DFT results

bare NiAl(110), MoO2Cl2 adsorbed on a full inhibitor layer of butanethiol (bound by BuSH → C4H9S* + ½ H2; 6.5 per nm²), less one molecule per cell,, 0.92 nm² cell by rev-vdW-DF2//r²SCAN+rVV10 (remark: not checked against measurements; it binds more strongly between the inhibitors; the adsorbed precursor is ionized, so this holds only at about one per cell; the reference layer relaxed to a lower form) → adsorption energy for molecular (undissociated) adsorption, negative if favourable -0.75 eV
wurtzite CoO(0001) with 5.7 bridging OH per nm² (a model of cobalt's native oxide), reaction C3H9OSi* + H* → C3H10OSi at a full inhibitor layer of (dimethylamino)trimethylsilane (bound by SiMe3(NMe2) + H* → SiC3H9* + C2H7N; 2.8 per nm²), 1.40 nm² cell by optB88-vdW//r²SCAN+rVV10 (remark: r2SCAN+rVV10 missed its lab check on layers' densities and losses; the saddle may be that of another motion; this method nearly closes the oxide's gap) → activation energy 0.97 eV
OH-terminated amorphous HfO₂ (6.7 OH nm⁻²), reaction O-H* + Hf(NEtMe)4 → O-Hf(NEtMe)3* + HNEtMe (Hf(NEtMe)4 = tetrakis(ethylmethylamido)hafnium) at a full inhibitor layer of ethanol (bound by EtOH + OH* → C2H5O* + H2O; 5.9 per nm²), less one molecule per cell,, in-plane cell area 1.19 nm² by r²SCAN+rVV10 (remark: not checked against measurements; crowded by its periodic images; one patch of a glass that a learned potential made) → activation energy from the adsorbed state 2.20 eV
Cu (111), bare, reaction [C4H9S]* + TiI4 → I* + [C4H9S]TiI3 at a full inhibitor layer of butanethiol (bound by BuSH → C4H9S* + ½ H2; 6.1 per nm²), 1.48 nm² periodic slab, gas held at 10 Pa by transition-state theory on optB88-vdW//r²SCAN+rVV10 (remark: not checked against measurements; a higher saddle may lie on the way; an inhibitor lifts off the surface, over an unknown barrier; from a constrained structure, not a true saddle; includes a rearrangement of the surface; the top may be a constrained point on the way into the layer; with estimated vibrations) → Arrhenius parameter E_a for the rate constant from the adsorbed state at 400 °C 2.14 eV, log10 of the rate constant from the adsorbed state in s⁻¹ at 400 °C -2.9, log10(k_rev/s⁻¹) at 400 °C -1.2, log10 of the reactive sticking coefficient at 400 °C -15.7
Ru (0001), bare, reaction [C8H17S]* + Hf(NMe2)4 → NMe2* + [C8H17S]Hf(NMe2)3 (Hf(NMe2)4 = tetrakis(dimethylamido)hafnium) at a full inhibitor layer of 1-octanethiol (bound by OctSH → C8H17S* + ½ H2; 5.7 per nm²), less one molecule per cell,, 1.57 nm² periodic slab, gas held at 10 Pa by transition-state theory on optB88-vdW//r²SCAN+rVV10 (remark: not checked against measurements; from a constrained structure, not a true saddle; the final products' energy is unknown; the reference layer relaxed to a lower form; with estimated vibrations) → log10 of the net rate per site in s⁻¹ at 150 °C, ignoring competing reactions -55.0, log10 of the net rate per site in s⁻¹ at 250 °C, ignoring competing reactions -45.8, log10 of the net rate per site in s⁻¹ at 350 °C, ignoring competing reactions -39.5
bare Mo(110), reaction [C8H17O3P]H* + MoO2Cl2 → [C8H17O3P]MoOCl2(OH)* at a full inhibitor layer of octylphosphonic acid (bound by OctPO3H2 → PC8H18O3* + ½ H2; 5.9 per nm²), less one molecule per cell,, 1.54 nm² cell, gas at 10 Pa by transition-state theory on rev-vdW-DF2//r²SCAN+rVV10 (remark: not checked against measurements; an unconfirmed saddle; other bonds change too; the product can fall back, so it assumes a further step that takes 1 s; the reference layer relaxed to a lower form; with estimated vibrations) → log10 of the net rate per site in s⁻¹ at 250 °C, ignoring competing reactions -12.8, log10 of the net rate per site in s⁻¹ at 400 °C, ignoring competing reactions -13.2, log10 of the net rate per site in s⁻¹ at 550 °C, ignoring competing reactions -13.3
2×1 reconstruction of Si(100) with one NH₂ and one H coadsorbed on each dimer and NH₂ at the same end of every dimer in a row, reaction Mo(CO)6 → MoC6O6(NH2)* (in which the surface's Si-N bond parts, with what it took from the surface in brackets), in-plane cell area 1.18 nm² by ωB97M-V//r²SCAN+rVV10 (remark: r2SCAN+rVV10 missed its lab check on barriers) → activation energy from the adsorbed state 1.51 eV, E_TS relative to the separated reactants 0.93 eV
clean TiN (100) facet, bis(ethylcyclopentadienyl)ruthenium adsorbed on a full inhibitor layer of diethyl disulfide (bound by Et2S2 → 2 C2H5S*; 2.8 per nm²), less one molecule per cell,, in-plane cell area 1.78 nm² by optB88-vdW//r²SCAN+rVV10 (remark: not checked against measurements) → adsorption energy for molecular (undissociated) adsorption, negative if favourable -0.98 eV